{"compound": "barium platinate (BaPtO3)", "space_group": "P6_3cm", "method": "r2SCAN meta-GGA", "hole mass (in the ab plane) [m_e]": 10, "hole mass (along c) [m_e]": 1.3}
{"compound": "barium titanium sulfide (BaTiS3)", "space_group": "Cmc2_1", "method": "r2SCAN meta-GGA", "hole mass (along b) [m_e]": 0.63, "hole mass (along a) [m_e]": 0.64, "hole mass (along c) [m_e]": 1.1}